r²SCAN gives Sn (I4_1/amd) (β-Sn structure, uniaxial tension along [100], other stress components relaxed) (remark: past the peak, where the crystal may have given way) a length of the most stretched Sn–Sn bond at 5% tensile strain of 3.222 Å.